Simulation summary

SiClN(CH$_{3}$)$_{2}$* → N(CH$_{3}$)$_{2}$* + SiCl* on Si-terminated tetragonal MoSi$_{2}$(112) by harmonic transition-state theory on rev-vdW-DF2 (remark: this method missed its lab check on barriers; the surface itself rearranges) → log10 of the reverse rate coefficient in s⁻¹ per surface site at 300 °C, for unit coverages of the reacting species 10.5
BH$_{3}$* → BH$_{2}$* + H* on Mo(110) precovered with 5.3 Cl/nm², supercell area of 1.12 nm² by harmonic transition-state theory on rev-vdW-DF2 (remark: this method missed its lab check on clean surfaces' barriers; the layer rearranges into a higher form than its reference, and a lower one may exist) → log10 of the reverse rate coefficient in s⁻¹ per surface site at 300 °C, for unit coverages of the reacting species 8.4
surface reaction CH$_{3}$CH$_{2}$OH(ads) + F(ads) → CH$_{3}$CH$_{2}$O(ads) + HF(ads) on Ru(0001) by harmonic transition-state theory on RPBE//rev-vdW-DF2 → log10 of the reverse rate coefficient in s⁻¹ per surface site at 300 °C, for unit coverages of the reacting species 11.1